Computed values

At the optB86b-vdW on r²SCAN geometries level, Os on C's site in Ta2C (space group P-3m1) (rich limits set by the pure elements or spontaneous vacancies, ignoring other compounds) (remark: not checked against measurements) shows a solution energy (Ta-rich, Os from bulk Os) of 5.52 eV and a solution energy (C-rich, Os from bulk Os) of 7.51 eV.